DFT results

rev-vdW-DF2 predicts that RhCl3(ads) on Cl-precovered Rh(111) with an Cl areal density of 6.0 × 10^14 cm⁻² (A = 1.01 nm²) (remark: this method missed its lab check on clean surfaces; an adsorbed state may be short-lived) has an adsorption energy (negative if bound) of -2.90 eV.
r2SCAN+rVV10 gives MeOH adsorbed on Ge(110), with one H on each top Ge atom (undissociated, 0.74 molecules/nm²) (remark: not checked against measurements) an adsorption energy (negative if bound) of -0.23 eV.
RPBE//rev-vdW-DF2 predicts that IrF6(ads) on H-precovered Ir(211) with an H areal density of 5.5 × 10^14 cm⁻² (A = 1.09 nm²) (remark: the same calculation in rev-vdW-DF2 missed its lab check on clean surfaces) has an adsorption energy (negative if bound) of -0.85 eV.
optB88-vdW//rev-vdW-DF2 predicts that NO on Mo(110) with 2.9 preadsorbed (CH3)3CN per nm² (A = 1.75 nm²) (remark: the same calculation in rev-vdW-DF2 missed its lab check on clean surfaces) has an adsorption energy (negative if bound) of -3.77 eV.
r2SCAN+rVV10 gives SiH2Cl2 adsorbed on hydroxylated α-Al2O3(1-102), with 4.1 terminal OH and 4.1 bridging OH per nm² (undissociated, 0.82 molecules/nm²) (remark: not checked against measurements; at best metastable, as a reacted form is lower in r2SCAN+rVV10) an adsorption energy (negative if bound) of -1.63 eV.
r2SCAN+rVV10 predicts that AsH3 on the unhydroxylated clean wz-ZnO(10-10) surface (undissociated, 0.75 molecules/nm²) (remark: not checked against measurements) has an adsorption energy (negative if bound) of -0.88 eV.
rev-vdW-DF2 predicts that Co(tmeda)Cl2 adsorbed on Co/Si-terminated CoSi(100) precovered with 2.6 N(CH3)2 per nm² (1.56 nm² cell, tmeda: tetramethylethylenediamine) (remark: this method missed its lab check on clean surfaces; an adsorbed state may be short-lived) has an adsorption energy (negative if bound) of -2.24 eV and a change in adsorption energy from the clean surface (positive if weaker) of 1.47 eV.
r2SCAN+rVV10//rev-vdW-DF2 gives CH3CH2I adsorbed on Ru(0001) precovered with 2.9 tmm per nm² (1.02 nm² cell, tmm: trimethylenemethane) (remark: the same calculation in rev-vdW-DF2 missed its lab check on clean surfaces) an adsorption energy (negative if bound) of -0.40 eV.